DFT results

Calculations on Pd2Si in #189 (0.2 at.% excess Si) with RPBE + transition-state theory with r²SCAN vibrations (remark: the same calculation in r2SCAN missed its lab check on diffusion in compounds; the vibrations may not be converged with the k-points; a lower path may exist; the crystal distorts easily, so it may depend on the cell; may be far off, as the crystal is nearly unstable) yield a log10 of the net-transport (not tracer) diffusivity of whole formula units in cm²/s at 100 °C (in the basal plane) of -29.9, a log10 of the net-transport (not tracer) diffusivity of whole formula units in cm²/s at 300 °C (in the basal plane) of -19.9 and a log10 of the net-transport (not tracer) diffusivity of whole formula units in cm²/s at 400 °C (in the basal plane) of -17.1.